{"compound": "Sc2Rh4ZnSn", "space_group": "R-3m", "method": "rev-vdW-DF2", "D(E) averaged from about 0.2 eV below to about 0.2 eV above E_F [states/eV per atom]": 0.194}
{"compound": "VCoGe", "space_group": "P4/nmm", "method": "DFT-r2SCAN", "D(E) averaged from about 0.2 eV below to about 0.2 eV above E_F [states/eV per atom]": 0.278}
{"compound": "AuZn5", "space_group": "Cmmm", "method": "HSEsol", "D(E) averaged from about 0.2 eV below to about 0.2 eV above E_F [states/eV per atom]": 0.222}
{"compound": "Nb₅C₄N", "space_group": "No. 166", "method": "WC", "D(E) averaged from about 0.2 eV below to about 0.2 eV above E_F [states/eV per atom]": 0.388}
{"compound": "PtZn₈ intermetallic", "space_group": "No. 139", "system": "on the lattice of PtAu8", "method": "DFT-HSE06", "D(E) averaged from about 0.2 eV below to about 0.2 eV above E_F [states/eV per atom]": 0.301}
{"compound": "PtScNS", "space_group": "No. 123", "method": "DFT-PBEsol", "D(E) averaged from about 0.2 eV below to about 0.2 eV above E_F [states/eV per atom]": 0.233, "average Fermi velocity [10⁵ m/s]": 10.02, "Hill shear modulus [GPa]": 50.38, "Young's modulus (Voigt–Reuss–Hill average) [GPa]": 137.7, "C11 [GPa]": 349.6, "C12 [GPa]": 179.5}
{"compound": "bismuth ruthenium titanium oxide (Bi₂RuTiO₆)", "space_group": "No. 12", "system": "at 12 GPa", "method": "DFT-r2SCAN", "D(E) averaged from about 0.2 eV below to about 0.2 eV above E_F [states/eV per atom]": 0.298}
{"compound": "TaCo", "space_group": "P4/mmm", "method": "SCAN", "D(E) averaged from about 0.2 eV below to about 0.2 eV above E_F [states/eV per atom]": 0.921, "average Fermi velocity [10⁵ m/s]": 4.628}